Computed values

crystal	symmetry	method	remark	result
Sb2S3	#11	r2SCAN+rVV10	-	m*e (∥ layers) 0.33 m₀; electron effective mass for density of states calculations 0.54 m₀; Nc at 300 K 9.9e+18 cm⁻³; splitting between the lowest and second-lowest conduction bands 0.46 eV; hole effective mass mp* 0.41 m₀; effective hole mass in the layer plane 0.30 m₀
La5Pd5Zn2	C2/m	r²SCAN	-	unscreened intraband plasma energy 2.83 eV; unscreened plasma energy (minimum over polarisation directions) 2.22 eV; lowest plasmon energy 11.02 eV; plasmonic quality factor −ε1/ε2 at 633 nm 0.32; solar absorptance of an opaque sample 42 %; luminous transmittance of a 10 nm thick film 36 %
In2Se5	#15	r2SCAN+rVV10	-	V/N 27.7 Å³/atom
AlCrCo2	#225	r²SCAN	-	ε2 at 0.5 eV excluding the intraband (Drude) term 61; ε2 at 0.75 eV excluding the intraband (Drude) term 44; ε2 at 1 eV excluding the intraband (Drude) term 25; ε2 at 1.25 eV excluding the intraband (Drude) term 16; ε2 at 1.5 eV excluding the intraband (Drude) term 15; ε2 at 2 eV excluding the intraband (Drude) term 19
Ga6YLa5	#65	r²SCAN	metallic, and in good metals electrons carry most of the heat	K/G 1.87; longitudinal sound velocity vL 3.95 km/s; S-wave velocity VS 2.21 km/s; average speed of sound 2.46 km/s; Debye temperature (ΘD) 247 K; glass limit of κ_lat 0.53 W m⁻¹ K⁻¹
Ti2ScB6	#191	r²SCAN	-	occupation n_3d per Sc atom 2.0; normalized first moment of the occupied Sc 3d projected density of states about EF -3.02 eV; occupation n_3d per Ti atom 2.8; normalized first moment of the occupied Ti 3d projected density of states about EF -2.53 eV; occupation n_2p per B atom 2.6; normalized first moment of the occupied B 2p projected density of states about EF -4.34 eV
Pd9MoMg2	#123	r²SCAN	-	density of states at the Fermi level 0.64 per eV per atom
CrMn2Na3Te6	#12	r2SCAN+rVV10	-	mean Na Bader volume 10.1 Å^3; mean Mn Bader volume 13.2 Å^3; mean Cr Bader volume 12.2 Å^3; mean Te Bader volume 41.3 Å^3
La2NTe	#129	r2SCAN+rVV10	-	450 nm reflectance 24 %; 550 nm reflectance 17 %; 633 nm reflectance 14 %; 650 nm reflectance 14 %
CaZnSbH	P3m1	r²SCAN	-	electron effective mass m* 0.26 m₀
Sr6Te5	#12	HSE	-	calculated band gap 0.60 eV
ZnIrCoZr	#216	r²SCAN	-	net magnetic moment μ 0.00 Bohr magnetons per atom